DFT results

| Crystal | Symmetry | Case | Method | Remark | Result |
|---|---|---|---|---|---|
| sodium gallium selenide NaGaSe2 | I-42d | - | WC | - | hole mass (harmonic mean over directions) 0.449 m_e |
| Rh2Ni2AsP | P4mm | - | DFT-PBEsol | - | density of states within about 0.4 eV of the Fermi level 0.232 states/eV per atom |
| chromium copper nitride Cr2CuN | Pmmn | - | DFT-PBEsol | - | formation energy -0.2 eV per atom |
| Ta-Cr-Ga compound TaCrGa | C2/m | Cr-site Fe, site fraction 1/12 | MS-PBEl | doubtful | density of states within about 0.4 eV of the Fermi level 0.765 states/eV per atom; spin polarisation near the Fermi level 2.41 %; net spin moment of the cell 4.071 μB; largest spin moment on one atom 2.150 μB |
| yttrium copper silver selenide Y2CuAgSe4 | Pm | - | PET-OMat-S (machine-learned potential) | - | bulk modulus 48 GPa |
| WMnNi2 | I4/mmm | - | DFT-PBEsol | - | lowest optical phonon at the zone centre (negative if imaginary) 175.7 cm⁻¹ |
| Cs2LiCrI6 | P-3m1 | Te substituting for I, 1 in 18 | r2SCAN+rVV10 | - | net spin moment of the cell 10 μB; largest spin moment on one atom 3.199 μB |
| ordered Sr0.5Ca0.5ZnSi(11-20) slab | P-3m1 | 8.4 Å thin film | DFT-PBEsol | doubtful: this method may have relaxed the cell to another structure than the given one | calculated band gap 0.0 eV |
| ordered LiNbSe1.5S0.5 | P3m1 | Nb-site Ti (next to 3 S and 3 Se), site fraction 1/8 | SevenNet-0 (machine-learned potential) | - | substitution energy -0.5 eV |
| yttrium cobalt germanide YCo2Ge2 | Cmme | Co-site Pd (5-fold site), site fraction 1/12 | SG4 | - | density of states within about 0.4 eV of the Fermi level 0.735 states/eV per atom |
| Rb2TeBr6 | I4/m | - | DFT (LDA) | - | calculated smallest direct gap 2.325 eV |
| Nb-Mo compound Nb4Mo | I4/m | - | MACE-MPA-0 (machine-learned potential) | - | shear modulus (Hill average) 20.95 GPa; Young's modulus (Hill average) 60.62 GPa; elastic constant C11 270.1 GPa; elastic constant C12 188.3 GPa; elastic constant C13 123.0 GPa; elastic constant C33 306.0 GPa |
| Rb2NaZrOF5(100) slab | I4mm | 9.2 Å thin film | DFT-PBEsol | - | ionization energy 6.3 eV |
| RbClF | I4/mmm | - | hybrid DFT (HSE06) | - | calculated smallest direct gap 4.933 eV |
| ordered Ga0.5Al0.5As0.5Sb0.5(010) slab | Cm | 5.3 Å thin film | HSE03 | - | work function 4.4 eV |
| Ca-Cu-Bi compound CaCuBi2 | P4/nmm | Bi-site Sb (8-fold site), site fraction 1/16 | DFT (r2SCAN) | - | lattice constant a 4.531 Å; lattice constant c 10.01 Å; mean distance from the doped site to its 8 nearest neighbours 3.314 Å; change in volume per atom -0.535 % |